Computed values

Q: What does DFT (PBEsol) give for rock-salt BaO in Fm-3m?
A: The average volume per atom is 20.7 Å³/atom.

Task: estimate the r²SCAN+rVV10 result for HfZr4N4 in I4/m, #87.
Answer: average volume per atom 13.2 Å³/atom

Q: What does r2SCAN meta-GGA give for HfZr2N3 in P-3m1, #164?
A: The average volume per atom is 11.9 Å³/atom.

Q: What does HSE06 hybrid DFT give for BiTiO3Br in C2/m, #12?
A: The average volume per atom is 18.0 Å³/atom.